Computed values

CsIrS2 (R-3m)
functional: HSE06 hybrid DFT
calculated Eg: 2.3 eV

TbMgCd₄ (F4̄3m)
functional: GGA-PBE
remark: 4f levels left out
calculated Eg: 0.0 eV

AlP3O9 (P-6c2)
functional: DD-r2SCANH
calculated Eg: 10.4 eV

LuAlO3 (P63cm)
functional: HSE06 hybrid DFT
calculated Eg: 5.6 eV

CsInO₂ (R3̄m)
functional: DD-r2SCANH with spin-orbit coupling
calculated Eg: 4.6 eV

Cs₂CaF₄ (I4/mmm)
functional: HSE06 hybrid DFT
calculated Eg: 8.2 eV

Pt2BeAl (P21)
functional: r2SCAN meta-GGA
calculated Eg: 0.0 eV

Tl₄BaSBr₄ (I4/mmm)
functional: HSE06 hybrid DFT
calculated Eg: 2.8 eV

LuHf₂TaO₈ (I4̄2m)
functional: HSE06 hybrid DFT
calculated Eg: 5.9 eV

ordered Mg₀.₅Cd₀.₅P₄ (P1̄)
functional: r2SCAN meta-GGA
calculated Eg: 0.6 eV

SbTe4SI3 (P21/m)
functional: HSE06 hybrid DFT
calculated Eg: 1.3 eV

NaTl₃Be₂F₈ (P3̄m1)
functional: HSE06 hybrid DFT
calculated Eg: 5.3 eV

AcBiPo (I4/mmm)
functional: r2SCAN meta-GGA
calculated Eg: 0.0 eV

C₈N₄S₈ (P1̄)
functional: r2SCAN+D4
calculated Eg: 0.7 eV

Li3BaAgS3 (Pmm2)
functional: HSE06 hybrid DFT
calculated Eg: 2.6 eV

LaAuSn (F4̄3m)
functional: GGA-PBE
calculated Eg: 0.1 eV